Calculated properties

Crystal, Case, Theory, Remark, Result
the reaction (CH3)2NNH2* → N(CH3)2* + NH2* on Mo(110) precovered with 10.7 O per nm², 1.12 nm² cell, harmonic transition-state theory on r2SCAN+rVV10//rev-vdW-DF2, "the same calculation in rev-vdW-DF2 missed its lab check on clean surfaces' barriers; the layer rearranges into a higher form than its reference, and a lower one may exist; the layer has a lower arrangement that the search missed", log10 of the forward rate constant in s⁻¹ (200 °C) 5.8; log10 of the forward rate constant in s⁻¹ (300 °C) 7.2; log10 of the forward rate constant in s⁻¹ (400 °C) 8.1
dissociation of Ir(CH2CHCH2)3* into Ir(CH2CHCH2)2* and CH2CHCH2* on the Ir(211) surface precovered with CH2CHCH2 at 2.2 nm⁻², slab area 1.82 × 10⁻¹⁴ cm² per cell, harmonic transition-state theory on rev-vdW-DF2, "this method missed its lab check on clean surfaces' barriers; may be too fast, as any rise to the separated fragments isn't counted", "log10 of the forward rate constant in s⁻¹ (200 °C) 8.9; log10 of the forward rate constant in s⁻¹ (300 °C) 9.7; log10 of the forward rate constant in s⁻¹ (400 °C) 10.3; log10 of the reaction probability per collision from the gas (300 °C, if the layer doesn't block it) 0.0"
the reaction HCOO* → HCO* + O* on Rh(100), -, harmonic transition-state theory on optB88-vdW//rev-vdW-DF2, the same calculation in rev-vdW-DF2 missed its lab check on barriers, "log10 of the forward rate constant in s⁻¹ (200 °C) 2.9; log10 of the forward rate constant in s⁻¹ (300 °C) 4.5; log10 of the forward rate constant in s⁻¹ (400 °C) 5.7; log10 of the backward rate constant in s⁻¹ (300 °C, per site at unit coverages) 4.8"
decomposition of chemisorbed or physisorbed CH2CNCCH2 to surface-bound CH2CNCCH and H on Co/Si-terminated CoSi2(110), -, harmonic transition-state theory on rev-vdW-DF2, this method missed its lab check on barriers, "log10 of the forward rate constant in s⁻¹ (200 °C) 4.6; log10 of the forward rate constant in s⁻¹ (300 °C) 6.0; log10 of the forward rate constant in s⁻¹ (400 °C) 7.1; log10 of the backward rate constant in s⁻¹ (300 °C, per site at unit coverages) 9.7"
dissociation step CF(a) → C(a) + F(a) on Ru(0001) with a pre-existing adlayer of 5.9 I atoms per nm², slab area 1.02 × 10⁻¹⁴ cm² per cell, harmonic transition-state theory on optB88-vdW//rev-vdW-DF2, the same calculation in rev-vdW-DF2 missed its lab check on clean surfaces' barriers, "log10 of the forward rate constant in s⁻¹ (200 °C) 1.8; log10 of the forward rate constant in s⁻¹ (300 °C) 3.8; log10 of the forward rate constant in s⁻¹ (400 °C) 5.2; log10 of the backward rate constant in s⁻¹ (300 °C, per site at unit coverages) 1.5"